Computed values

Crystal	Symmetry	Theory	Result
RhF3	R-3c	r2SCAN meta-GGA	effective mass of conduction electrons within the a–b plane 3.1 m0; effective electron mass in the c direction 3.7 m0
PbZrO3	P4mm	r2SCAN meta-GGA	effective mass of conduction electrons within the a–b plane 0.41 m0; effective electron mass in the c direction 0.27 m0
Ca2TiMoO6	P-1	r²SCAN+U	effective electron mass in the c direction 1.5 m0; effective electron mass at 5° to the [1−10] direction 4.5 m0; effective electron mass at 7° to the [110] direction 5.3 m0
CsTlPb<sub>2</sub>Cl<sub>6</sub>	Amm2, no. 38	r²SCAN+rVV10	m<sub>e</sub>*[100] 0.17 m0; m<sub>e</sub>* along b 1.3 m0; effective electron mass in the c direction 4.1 m0
RbCu(SO<sub>4</sub>)<sub>2</sub>	P-1, no. 2	r2SCAN meta-GGA	electron m* at 25° relative to the a axis 9.0 m0; effective electron mass at 20° to the c direction 31 m0
silver thiophosphate (Ag<sub>3</sub>PS<sub>4</sub>)	Pmn2<sub>1</sub>, no. 31	r2SCAN meta-GGA	m<sub>e</sub>*[100] 0.23 m0; m<sub>e</sub>* along b 0.25 m0; effective electron mass in the c direction 0.30 m0
Na3PuSb2Te6	C2/m	r²SCAN+rVV10	electron m* at 9° relative to the a axis 7.5 m0; m<sub>e</sub>* along b 8.2 m0; electron effective mass m<sub>e</sub>* at 9° from the (001) normal 29 m0
Cs<sub>3</sub>Na<sub>2</sub>SnP<sub>3</sub>	Cmce, no. 64	r²SCAN+rVV10	m<sub>e</sub>*[100] 0.51 m0; m<sub>e</sub>* along b 0.89 m0; effective electron mass in the c direction 1.4 m0
C<sub>11</sub>H<sub>12</sub>N<sub>4</sub>O	P-1, no. 2	r²SCAN+rVV10	electron m* at 4° relative to the a axis 8.9 m0; electron effective mass m<sub>e</sub>* at 21° from the (001) normal 34 m0
RbBi<sub>2</sub>Cl<sub>7</sub>	Cmmm, no. 65	r²SCAN+rVV10	effective electron mass in the c direction 0.10 m0; m<sub>e</sub>*[100] 1.3 m0; m<sub>e</sub>* along b 1.8 m0
Mg5CrS6	C2/m	r2SCAN meta-GGA	m<sub>e</sub>* along b 4.4 m0; CB effective mass m<sub>e</sub>* at 18° from the a* direction 5.0 m0; effective electron mass at 18° to the c direction 9.7 m0
C<sub>22</sub>H<sub>22</sub>Ag<sub>2</sub>N<sub>8</sub>O<sub>6</sub>S<sub>2</sub>	P-1, no. 2	r²SCAN+rVV10	m<sub>e</sub>*[100] 3.6 m0
Na<sub>2</sub>ZnSbH	P2<sub>1</sub>/m, no. 11	r2SCAN meta-GGA	effective electron mass at 5° to the c direction 0.25 m0; m<sub>e</sub>* along b 0.39 m0; CB effective mass m<sub>e</sub>* at 5° from the a* direction 2.4 m0
Ba2CuHgO4	P4/mmm	r2SCAN meta-GGA	effective mass of conduction electrons within the a–b plane 0.65 m0
Ra<sub>3</sub>Tc<sub>2</sub>O<sub>8</sub>	R-3m, no. 166	r2SCAN meta-GGA	effective mass of conduction electrons within the a–b plane 3.3 m0; effective electron mass in the c direction 3.3 m0
In<sub>7</sub>Cr<sub>9</sub>S<sub>24</sub>	Cm, no. 8	r2SCAN meta-GGA	electron effective mass m<sub>e</sub>* at 16° from the (001) normal 0.38 m0; electron m* at 16° relative to the a axis 0.67 m0; m<sub>e</sub>* along b 5.4 m0
Ba<sub>3</sub>Lu<sub>2</sub>O<sub>5</sub>Te	P4/mmm, no. 123	r2SCAN meta-GGA	effective mass of conduction electrons within the a–b plane 0.71 m0; effective electron mass in the c direction 0.34 m0
K<sub>5</sub>AuF<sub>8</sub>	I-4, no. 82	r2SCAN meta-GGA	effective mass of conduction electrons within the a–b plane 6.2 m0
SnGeCl4	C2/m	r²SCAN+rVV10	m<sub>e</sub>* along b 0.41 m0; effective electron mass in the c direction 0.45 m0
C10H9Cl2HgN3	P-1	r²SCAN+rVV10	effective electron mass at 14° to the [011] direction 1.3 m0; effective electron mass at 7° to the [01−1] direction 1.5 m0; CB effective mass m<sub>e</sub>* at 10° from the a* direction 1.9 m0
Tl2PbNb2O7	C2/m	r²SCAN+rVV10	m<sub>e</sub>*[100] 0.44 m0; m<sub>e</sub>* along b 0.55 m0
CdZn3Se4	Amm2	r²SCAN+rVV10	m<sub>e</sub>*[100] 0.12 m0; m<sub>e</sub>* along b 0.13 m0; effective electron mass in the c direction 0.13 m0
Cu2OF2	Fddd	r2SCAN meta-GGA	m<sub>e</sub>*[100] 6.9 m0; m<sub>e</sub>* along b 27 m0; effective electron mass in the c direction 34 m0
Na<sub>2</sub>B<sub>2</sub>S<sub>5</sub>	Pnma, no. 62	r2SCAN meta-GGA	effective electron mass in the c direction 0.81 m0; m<sub>e</sub>*[100] 5.0 m0; m<sub>e</sub>* along b 14 m0
FrTiPo<sub>2</sub>	C2/c, no. 15	r²SCAN+rVV10	effective electron mass in the c direction 0.54 m0
Sr<sub>8</sub>Sb<sub>5</sub>Br	I-4, no. 82	r²SCAN+rVV10	effective mass of conduction electrons within the a–b plane 0.92 m0; effective electron mass in the c direction 0.19 m0
BaMnPoO<sub>6</sub>	P312, no. 149	r2SCAN meta-GGA	effective mass of conduction electrons within the a–b plane 0.92 m0; effective electron mass in the c direction 2.5 m0
YTiO<sub>3</sub>Br	C2/m, no. 12	r2SCAN meta-GGA	m<sub>e</sub>* along b 2.5 m0; electron m* at 3° relative to the a axis 30 m0
KIrCl<sub>2</sub>F<sub>4</sub>	P4<sub>2</sub>/mcm, no. 132	r2SCAN meta-GGA	effective mass of conduction electrons within the a–b plane 7.3 m0
CuMg<sub>30</sub>ZnO<sub>32</sub>	P4/mmm, no. 123	r2SCAN meta-GGA	effective mass of conduction electrons within the a–b plane 40 m0
FrAlTe2	C2/c	r²SCAN+rVV10	electron effective mass m<sub>e</sub>* at 5° from the (001) normal 0.37 m0; electron m* at 5° relative to the a axis 0.55 m0; m<sub>e</sub>* along b 1.7 m0
C<sub>2</sub>H<sub>4</sub>N<sub>4</sub>O<sub>2</sub>S<sub>2</sub>	P2<sub>1</sub>/c, no. 14	r²SCAN+rVV10	electron m* at 7° relative to the a axis 4.5 m0; electron effective mass m<sub>e</sub>* at 7° from the (001) normal 10 m0; m<sub>e</sub>* along b 26 m0